Within r2SCAN meta-GGA, CsCdPO4 (P21) (remark: signs depend on the cell's orientation) is found to have an ionic part of the EO coefficient r52 of 0.58 pm/V, an ionic part of the EO coefficient r41 of 0.46 pm/V, an ionic part of the EO coefficient r61 of -0.27 pm/V, an ionic part of the EO coefficient r22 of -0.10 pm/V, an ionic part of the EO coefficient r43 of -0.28 pm/V and an ionic part of the EO coefficient r63 of -0.10 pm/V. C₁₂H₂₂CaO₁₄ (calcium gluconate) (C2, no. 5) was studied in r²SCAN and r²SCAN+rVV10 (remark: signs depend on the cell's orientation), where its ionic part of the EO coefficient r22 equals 0.85 pm/V, its ionic part of the EO coefficient r43 equals 0.30 pm/V, its ionic part of the EO coefficient r61 equals -0.34 pm/V, its ionic part of the EO coefficient r52 equals -0.16 pm/V, its ionic part of the EO coefficient r32 equals 0.08 pm/V and its ionic part of the EO coefficient r41 equals 0.10 pm/V. Within r2SCAN meta-GGA, ZnAlAsSe (R3m, no. 160) (remark: signs depend on the cell's orientation) is found to have an ionic part of the EO coefficient r33 of 0.55 pm/V, an ionic part of the EO coefficient r22 of -0.12 pm/V, an ionic part of the EO coefficient r51 of 0.00 pm/V and an ionic part of the EO coefficient r13 of -0.05 pm/V. Within r2SCAN meta-GGA, stannite copper cadmium germanium sulfide (remark: signs depend on the cell's orientation) is found to have an ionic part of the EO coefficient r41 of 1.15 pm/V and an ionic part of the EO coefficient r63 of 0.17 pm/V.